Computed values

Calculations on the strontium iridium rhodium oxide SrIrRhO6 (space group P-31c) with PBEsol yield a V/N of 13.7 A^3/atom.